DFT results

[DFT-r2SCAN] RhAg3Zn4 (P4/mmm): shear modulus = 33.6 GPa, elastic modulus (E) = 92.1 GPa, Poisson's ratio = 0.37, crystal density = 9.56 g/cc, bulk modulus (K) = 118 GPa, universal anisotropy index (5G_V/GR + KV/KR − 6) = 7.5
[DFT-r2SCAN] Sc5Fe2Au (I4/mcm): electric field gradient Vzz at Fe = -2.94 ×10²¹ V/m², EFG asymmetry (Fe) = 0.19
[DFT-r2SCAN] Sr2Zn3In4Al (P-4m2): g(EF) = 0.33 per eV per atom
[DFT-r2SCAN] Ga2Al2GeO8 (C2/m): b-axis electron effective mass = 0.30 m_e, effective mass of electrons at an angle of 5° to the normal of the ab plane = 0.36 m_e, electron mass 5° off the a-axis = 0.39 m_e
[DFT-HSE06] SrVSeO6 (P-31c): calculated Eg (direct) = 2.99 eV
[DFT-HSE06] RbCu(BF4)2 (R-3): calculated Eg (direct) = 4.35 eV, calculated fundamental gap including spin–orbit effects = 4.29 eV
[r2SCAN+rVV10] Sr2CeI6 (C2/m): magnetic polarization J = 0.059 T, electron spin polarisation at εF = 100 %
[DFT-r2SCAN] Ca3Ni6IrB2 (R-3m): spectral width of the indefinite-permittivity range = 0.00 eV, mean imaginary dielectric constant ε₂ due to interband transitions at wavelengths of 800 to 2500 nm = 44
[r2SCAN+SOC] MgAl2Se4 (I-4): valence-band spin splitting = 27 meV, valence-band linear Rashba/Dresselhaus spin-splitting coefficient = 0.23 eV Å, spin-orbit-induced spin splitting in the conduction band = 0.00 meV
[DFT-r2SCAN] Ti5CuZn2 (I4/mmm): largest magnetic moment from the spin density integrated over an atomic sphere = 0.72 μ_B
[DFT-r2SCAN] Sc4Co3Au (P4/mmm): ε2 at 3 eV excluding the intraband (Drude) term = 14, ε2 at 5 eV excluding the intraband (Drude) term = 7.0
[r2SCAN+rVV10] Li3SbSe4 (I-42m): splitting of the top two valence bands = 0.00 eV